Calculations on tetragonal MgMn2Ga (I4/mmm, No. 139) with r²SCAN yield a bulk elastic modulus of 70 GPa. With GGA-PBEsol, we obtain for orthorhombic CoSi2P3 (Imm2, No. 44) a mass density of 3.43 g cm⁻³, an E_hull (compound itself excluded from the hull) of 214 meV per atom and a N(EF) of 0.46 per eV per atom. With r2SCAN+DMFT at 600 K with a fixed double counting, paramagnetic, we obtain for cubic cobalt diselenide (double counting: fixed, bands: r2scan, kelvin: 600) an Eg (DMFT, paramagnetic) of 0.0 eV, a maximum single-axis long-lived local moment of the paramagnetic phase from DMFT of 0.50 Bohr magnetons and a maximum DMFT instantaneous local moment √⟨m_z²⟩ of 1.42 Bohr magnetons. Experiment gives CoSe2 (pyrite, Pa-3) a band gap of 0 eV (a metal, no gap). Calculations on triclinic TlYbZnCl7 (P-1, No. 2) with r²SCAN yield a volume per atom of 30 Å³ per atom.